| Compound | Theory | Interface separation energy [J/m^2] |
|---|---|---|
| tetragonal InGaAs$_2$(100) [zincblende (110)] grown on cubic Sc$_4$C$_3$(110) | r²SCAN+rVV10 | 2.01 |